BaFe4O7 (space group C2/c), temperature: 300 | Boltzmann equation in PET-OMat, on a structure that the potential relaxed and DFT didn't | MLIP-BTE fraction of phonon thermal conductivity arising from intermode tunneling at 300 K: 18.87 % | 4ph share of the total scattering rate of heat-carrying phonons at 300 K (phonon BTE with an ML potential): 10.2 % | thermal-conductivity-weighted median phonon mean free path at 300 K from the BTE with a machine-learning interatomic potential: 12.8 nm | κ_lat (a axis, 300 K, MLIP-BTE): 2.09 W/m-K | lattice thermal conductivity κ_b at 300 K from BTE calculations with an ML potential: 1.51 W/m-K | κ_L along c at 300 K (MLIP-BTE): 3.28 W/m-K
SrCuBS4 (space group I-4) | hybrid DFT (HSE06) | calculated band gap E_g: 0.70 eV